Computed values

IrRhCoCu (space group P3m1, #156), Mn replacing Co, 1 of 9 replaced by r2SCAN meta-GGA => density of states within about 0.4 eV of the Fermi energy 0.784 states/eV per atom, spin polarization near the Fermi level -3.31 %, total magnetic moment per cell 28.83 μ_B, maximum local spin moment 3.197 μ_B